With SevenNet-0 (machine-learned potential), we obtain for ordered ZnS0.25Se0.375Te0.375 (space group Pmm2, no. 25) a lowest zone-center optical phonon frequency (negative if imaginary) of -102.3 cm^-1.
With PBEsol, we obtain for Ga (gallium) (space group Cmce, no. 64) (-1% (100) biaxial strain) (remark: doubtful: the k-mesh, or the interpolation on it, may be too coarse) a lowest zone-center optical phonon frequency (negative if imaginary) of 62.88 cm^-1.